Calculations on the reaction CH3* → CH3(g) (desorption of a radical) at a surface In atom on otherwise clean (110)-oriented InAs surface (a neighbouring As bears nothing, 1.57 nm² cell) with RPBE//r2SCAN+rVV10 (remark: not checked against measurements) yield an energy cost of desorption of 0.78 eV.

Calculations on the reaction H* → H(g) (desorption of a radical) at a surface Al atom on otherwise clean (110)-oriented AlSb surface (a neighbouring Sb bears nothing, 1.61 nm² cell) with r2SCAN+rVV10 (remark: not checked against measurements) yield an energy cost of desorption of 1.94 eV.

Calculations on the reaction CH3* → CH3(g) (desorption of a radical) at a surface C atom on otherwise H-passivated C(110) diamond surface (a neighbouring C bears H, 1.07 nm² cell) with RPBE//r2SCAN+rVV10 (remark: not checked against measurements) yield an energy cost of desorption of 2.18 eV.